DFT results

PBE+U gives the (001) surface plane of SnZnO3 (space group C2/m, monoclinic) (5.9 Å film) (remark: doubtful: it includes the strain energy of another functional's geometry) a surface energy γ of 0.7 J/m^2.
PET-MAD-S 1.6 (machine-learned potential) gives the (11-20) surface plane of SnHgNP (space group P3m1, trigonal) (3.9 Å film) a surface energy γ of 0.5 J/m^2.
MACE-MPA-0+D3(BJ) (machine-learned potential) gives the (100) surface plane of Ga2PSb (space group Pmn2_1, orthorhombic) (6.2 Å film) a surface energy γ of 0.6 J/m^2.
PBE gives the (11-20) surface plane of wurtzite BN (7.6 Å film) (remark: doubtful: it includes the strain energy of another functional's geometry) a surface energy γ of 2.2 J/m^2.
PET-OMat-S (machine-learned potential) predicts that the (11-20) surface plane of TaTiSi2 (space group R-3m, rhombohedral) (7.2 Å film) has a surface energy γ of 1.8 J/m^2.
PBE predicts that the (110) surface plane of AgAu5 (space group C2/m, monoclinic) (8.2 Å film) (remark: doubtful: it includes the strain energy of another functional's geometry) has a surface energy γ of 1.0 J/m^2.
PBE gives the (001) surface of ZnPt (space group P213) (7.3 Å film) (remark: doubtful: it includes the strain energy of another functional's geometry) a surface energy γ of 1.3 J/m^2.
PBE predicts that the (010) surface plane of NiCoGeSi (space group Pmc2_1, orthorhombic) (11.6 Å film) (remark: doubtful: it includes the strain energy of another functional's geometry) has a surface energy γ of 2.3 J/m^2.
PET-OMat-S (machine-learned potential) gives the (010) surface plane of Nb2CN (space group C2/m, monoclinic) (6.3 Å film) a surface energy γ of 2.4 J/m^2.
EAM (force field) predicts that the (110) surface plane of CuAgTi4 (space group P4/mmm, tetragonal) (8.2 Å film) has a surface energy γ of 1.4 J/m^2.
PET-OMAD-S (machine-learned potential) gives the (110) surface plane of VTaC2 (space group P4/mmm, tetragonal) (6.5 Å film) a surface energy γ of 1.5 J/m^2.
r2SCAN+rVV10 predicts that the (11-20) surface plane of CdHg4SeTe4 (space group R3m, rhombohedral) (4.6 Å film) (remark: doubtful: it includes the strain energy of another functional's geometry) has a surface energy γ of 0.2 J/m^2.
PBEsol predicts that the (001) surface plane of NiRuMo (space group C2/m, monoclinic) (18.0 Å film) has a surface energy γ of 3.3 J/m^2.
PBEsol gives the (11-20) surface plane of In5Sb4Bi (space group R3m, rhombohedral) (4.6 Å film) a surface energy γ of 0.3 J/m^2.
r2SCAN predicts that the (111) surface plane of vacancy-ordered double perovskite Rb2TeCl6 (12.2 Å film) has a surface energy γ of 0.1 J/m^2.
LDA predicts that the (100) surface plane of Mo2W2Ta (space group C2/m, monoclinic) (6.5 Å film) (remark: doubtful: it includes the strain energy of another functional's geometry) has a surface energy γ of 4.1 J/m^2.
PBE predicts that the (11-20) surface plane of TiRbPBr2 (space group P-6m2, hexagonal) (8.4 Å film) (remark: doubtful: it includes the strain energy of another functional's geometry) has a surface energy γ of -0.2 J/m^2.
MACE-MPA-0 (machine-learned potential) predicts that the (010) surface of Ti3MoN2 (space group Imm2) (4.1 Å film) has a surface energy γ of 1.9 J/m^2.
MACE-MPA-0 (machine-learned potential) predicts that the (111) surface plane of L12 Ni3Ti (space group Pm-3m, cubic) (6.2 Å film) has a surface energy γ of 1.9 J/m^2.
BLYP gives the (100) surface plane of Ni2Pd (space group Immm, orthorhombic) (6.6 Å film) (remark: doubtful: it includes the strain energy of another functional's geometry) a surface energy γ of 1.6 J/m^2.
optB86b-vdW predicts that the (100) surface plane of MoTi (space group Cmmm, orthorhombic) (6.3 Å film) (remark: doubtful: it includes the strain energy of another functional's geometry) has a surface energy γ of 2.8 J/m^2.
LDA predicts that the (010) surface plane of PtTiSi2 (space group Pmc2_1, orthorhombic) (9.4 Å film) (remark: doubtful: it includes the strain energy of another functional's geometry) has a surface energy γ of 1.7 J/m^2.
EAM (force field) predicts that the (001) surface plane of AlTi (space group C2/m, monoclinic) (8.6 Å film) has a surface energy γ of 1.2 J/m^2.
PBE predicts that the (110) surface plane of AlMn3 (space group Fm-3m, cubic) (4.0 Å film) (remark: not the ground state; doubtful: the cells may be in different spin or electronic states, so their differences needn't come from the stated change) has a surface energy γ of 1.8 J/m^2.
LDA gives the (010) surface of TiTaNbMo3 (space group Cmm2) (9.1 Å film) a surface energy γ of 2.7 J/m^2.
PBEsol gives the (010) surface plane of SiGeO4 (space group Cmmm, orthorhombic) (9.3 Å film) (remark: doubtful: it includes the strain energy of another functional's geometry) a surface energy γ of 1.2 J/m^2.
PBE predicts that the (010) surface plane of PtIrSi2 (space group P2_1/m, monoclinic) (3.6 Å film) has a surface energy γ of 1.5 J/m^2.
PBEsol predicts that the (110) surface plane of Sn2Ir (space group Fm-3m, cubic) (4.5 Å film) has a surface energy γ of 1.0 J/m^2.
r2SCAN+SOC predicts that the (11-20) surface plane of SnSi4C3Ge2 (space group R3m, rhombohedral) (3.5 Å film) (remark: doubtful: it includes the strain energy of another functional's geometry) has a surface energy γ of 0.7 J/m^2.
SevenNet-l3i5 (machine-learned potential) gives the (11-20) surface plane of BiSb (space group R3m, rhombohedral) (11.1 Å film) a surface energy γ of 0.3 J/m^2.
PBE+D3(BJ) gives the (11-20) surface plane of AlLiS2 (space group R3m, rhombohedral) (3.8 Å film) (remark: doubtful: it includes the strain energy of another functional's geometry) a surface energy γ of 0.3 J/m^2.
PET-MAD-S 1.6 (machine-learned potential) gives the (110) surface plane of NbTiGe4 (space group F222, orthorhombic) (6.6 Å film) a surface energy γ of 1.5 J/m^2.